Calculations on ordered PbSe0.25S0.25Te0.5 in No. 123 (+1.5% shear strain between [001] and [110]) with r²SCAN yield an energy relative to the unstrained structure of 0.376 meV atom⁻¹ and a shear component of the stress tensor of 0.252 GPa.

With GGA-PBEsol, we obtain for ordered PbS0.75Se0.25 in No. 166 (-4.5% biaxial strain in the (0001) plane, other dimensions held) an energy relative to the unstrained structure of 47.17 meV atom⁻¹ and an average in-plane stress (σxx + σyy)/2 (tensile > 0) of -6.991 GPa.

Calculations on ordered Hg0.2Cd0.4Zn0.4S in No. 160 (+1% biaxial strain in the (0001) plane) with Stillinger-Weber (force field) yield an energy relative to the unstrained structure of 2.057 meV atom⁻¹ and an average in-plane stress (σxx + σyy)/2 (tensile > 0) of 1.415 GPa.

With PET-MAD-S 1.6 (machine-learned potential), we obtain for Al2NAs in No. 31 (+1% uniaxial strain along [100]) an energy relative to the unstrained structure of 0.709 meV atom⁻¹ and a uniaxial stress (tension positive) of 1.430 GPa.

With DFT-LDA, we obtain for ZrO2 in P42/nmc (+2% uniaxial strain along [110]) an energy relative to the unstrained structure of 6.148 meV atom⁻¹ and a uniaxial stress (tension positive) of 9.106 GPa.

With GGA-PBEsol, we obtain for a freestanding sheet of zinc monoxide (+3% biaxial strain in its plane) an energy relative to the unstrained structure of 35.20 meV atom⁻¹ and a mean normal membrane stress (tension positive) of 4.761 N/m.

With CHGNet 0.3.0 (machine-learned potential), we obtain for Mo3Cr3Si2 in No. 155 (+3% uniaxial strain along [0001], other dimensions held) an energy relative to the unstrained structure of 10.46 meV atom⁻¹ and a uniaxial stress (tension positive) of 7.951 GPa.

Calculations on lanthanum aluminium oxide in No. 74 (-3% biaxial strain in the (001) plane) with GGA-PBEsol yield an energy relative to the unstrained structure of 28.16 meV atom⁻¹ and an average in-plane stress (σxx + σyy)/2 (tensile > 0) of -14.50 GPa.

Calculations on Ag2Cu3NiSn2 in No. 38 (-1% biaxial strain in the (001) plane) with GGA-PBEsol (remark: doubtful) yield an energy relative to the unstrained structure of 1.484 meV atom⁻¹.

With SevenNet-l3i5+D3(BJ) (machine-learned potential), we obtain for Ba2ZrTiO6 in Fm-3m (+0.8% biaxial strain in the (110) plane) an energy relative to the unstrained structure of 1.742 meV atom⁻¹ and an average in-plane stress (σxx + σyy)/2 (tensile > 0) of 2.466 GPa.

Calculations on a freestanding sheet of elemental phosphorus (-0.8% biaxial strain in its plane) with revPBE yield an energy relative to the unstrained structure of 1.213 meV atom⁻¹ and a mean normal membrane stress (tension positive) of -0.618 N/m.

Calculations on PtPdNi2Ge4 in No. 6 (-1.2% uniaxial strain along [010]) with GGA-PBEsol (remark: doubtful) yield an energy relative to the unstrained structure of 0.673 meV atom⁻¹.

With PBE+D3(BJ), we obtain for Bi4Sb2Te9 in No. 12 (+4.5% biaxial strain in the (001) plane, other dimensions held) an energy relative to the unstrained structure of 35.22 meV atom⁻¹ and an average in-plane stress (σxx + σyy)/2 (tensile > 0) of 3.442 GPa.

Calculations on Al4P2AsSb in Pmm2 (-1.5% uniaxial strain along [001]) with GFN1-xTB (tight binding) yield an energy relative to the unstrained structure of 0.823 meV atom⁻¹ and a uniaxial stress (tension positive) of -0.770 GPa.

With revTPSS, we obtain for Ti4Nb3Al9 in No. 123 (-1% biaxial strain in the (001) plane) (remark: doubtful) an energy relative to the unstrained structure of 2.679 meV atom⁻¹.

Calculations on ordered In0.5Ga0.5N in No. 115 (+3% uniaxial strain along [110], other dimensions held) with GGA-PBE yield an energy relative to the unstrained structure of 6.691 meV atom⁻¹ and a uniaxial stress (tension positive) of 5.612 GPa.